Simulation summary

formula  space group  method  result
K<sub>2</sub>PbNpCl<sub>8</sub>  P2/m  r2SCAN+rVV10  NN Np–Cl separation 2.69 Å; NN Pb–Cl separation 2.94 Å; NN K–Cl separation 3.06 Å
RbBiCo2Cl8  R-3  r2SCAN+U+rVV10  volume per atom 26.8 Å^3/atom